Simulation summary

When a Zn_Ga center in Sc5Ru4Ga (#123) (1 of 4 replaced) is calculated with PET-MAD-S 1.6 (machine-learned potential), the substitution energy is 0.4 eV.

We ran PBEsol on a Pd_V center in L12 VIr3 (1 of 8 replaced) and found that its substitution energy is 2.6 eV.

We ran r2SCAN on a Pb_In center (site 1 of 3) in In6GaAs7 (#119) (1 of 12 replaced) and found that its substitution energy is 1.4 eV.

When a Fe_Pt center (next to 3 Hf, 1 In and 8 Pt) in HfPt4In (#11) (1 of 16 replaced) is calculated with PBEsol, the substitution energy is 1.2 eV.

When a Cu_Ni center in Zr2NiGe2 (#12) (1 of 6 replaced) is calculated with SevenNet-0 (machine-learned potential), the substitution energy is 0.7 eV.

When a Bi_As center (site 3 of 3) in Ga7P2As5 (#119) (1 of 10 replaced) is calculated with LDA (remark: doubtful: it includes the strain energy of another functional's geometry), the substitution energy is 1.1 eV.

We ran HSE06 on a Cl_O center (1-fold site) in SrCaS2O8 (#164) (1 of 24 replaced) and found that its substitution energy is 3.3 eV.

We ran r2SCAN on a Cl_Se center (site 4 of 8) in Hf2ZrTiSe8 (#1) (1 of 16 replaced) (remark: doubtful: it includes the strain energy of another functional's geometry) and found that its substitution energy is -0.5 eV.

When Au substituting for Pd (site 1 of 2) in Pd2In (Pnma) (1 in 16) is calculated with optPBE-vdW (remark: doubtful: it includes the strain energy of another functional's geometry), the substitution energy is 0.3 eV.

We ran r2SCAN on Sb substituting for Mn in MnNi3S4 (P-43m) (1 in 4) and found that its substitution energy is 5.0 eV.

When an Al_Si center (site 1 of 4) in Ge2Si2C (#44) (1 of 20 replaced) is calculated with optPBE-vdW (remark: doubtful: it includes the strain energy of another functional's geometry), the substitution energy is 0.3 eV.

When a Ga_Si center in SnGe3Si2N8 (#166) (1 of 4 replaced) is calculated with PBEsol, the substitution energy is 2.4 eV.

When Sb substituting for Hg (site 1 of 2) in Hg2ZnTe3 (P3m1) (1 in 8) is calculated with PET-OMat-S (machine-learned potential), the substitution energy is 1.0 eV.

When an Y_Sr center in SrAuP (#198) (1 of 8 replaced) is calculated with BEEF-vdW, the substitution energy is 0.4 eV.

When a Bi_S center (site 2 of 2) in a sheet of Sn3S5Se (1 of 20 replaced) is calculated with r2SCAN, the substitution energy is 2.5 eV.

We ran HSE06 on a Si_Ge center in V6SnGe (#200) (1 of 4 replaced) and found that its substitution energy is -0.4 eV.

We ran PBEsol on a B_Si center in Cu2FeSiS4 (#31) (1 of 4 replaced) and found that its substitution energy is 0.7 eV.

When Zn substituting for Ti in Ti3Al (P63/mmc) (1 in 18) is calculated with r²SCAN+rVV10, the substitution energy is 0.3 eV.

When a Cl_S center (next to 2 Mo and 1 V) in ZrMo2VS8 (#25) (1 of 16 replaced) is calculated with r²SCAN+rVV10+SOC, the substitution energy is -0.5 eV.

When a La_Y center in YSc2In3N6 (#123) (1 of 4 replaced) is calculated with LDA (remark: doubtful: it includes the strain energy of another functional's geometry), the substitution energy is 2.4 eV.

We ran r²SCAN+SOC on a Pb_Ga center in CaZn2GaSi (#119) (1 of 5 replaced) (remark: doubtful: it includes the strain energy of another functional's geometry) and found that its substitution energy is 1.0 eV.

We ran HSE06 on a Pb_Sn center (5-fold site) in Ba2Pd4Sn3Bi (#21) (1 of 9 replaced) (remark: doubtful: it includes the strain energy of another functional's geometry) and found that its substitution energy is 0.4 eV.

We ran HSE06 on a Lu_Ag center in chalcopyrite silver indium telluride (1 of 8 replaced) and found that its substitution energy is -0.1 eV.

When Cd substituting for Co in Ta2Co (I4/mcm) (1 in 8) is calculated with HSE06, the substitution energy is 2.2 eV.

When a Cu_Ag center in Y2AgSn (#123) (1 of 8 replaced) is calculated with r²SCAN+rVV10, the substitution energy is 0.2 eV.

We ran HSE06 on an In_Zn center in zinc silicate-II (1 of 12 replaced) (remark: doubtful: it includes the strain energy of another functional's geometry) and found that its substitution energy is 2.2 eV.

When a P_S center (site 2 of 4) in Mo3SnS4Se4 (#156) (1 of 12 replaced) is calculated with r2SCAN (remark: doubtful: it includes the strain energy of another functional's geometry), the substitution energy is 1.4 eV.

When Pt substituting for Au in Rb2AuBi (Cmcm) (1 in 8) is calculated with HSE06, the substitution energy is 0.7 eV.

We ran rVV10 on a Sb_Se center (next to 3 Hf) in Hf2ZrS4Se2 (#156) (1 of 8 replaced) and found that its substitution energy is 2.4 eV.

When Bi substituting for Te in Be2SeTe (I-42d) (1 in 16) is calculated with HSE06 (remark: doubtful: it includes the strain energy of another functional's geometry), the substitution energy is 2.9 eV.

When a Sc_Y center (next to 12 Ni and 4 Y) in Y3Ni8Ag (#160) (1 of 9 replaced) is calculated with r2SCAN, the substitution energy is -0.3 eV.

When an Ag_Cd center (site 4 of 6) in Cd6STe5 (#156) (1 of 18 replaced) is calculated with PET-OMat-S (machine-learned potential), the substitution energy is 1.0 eV.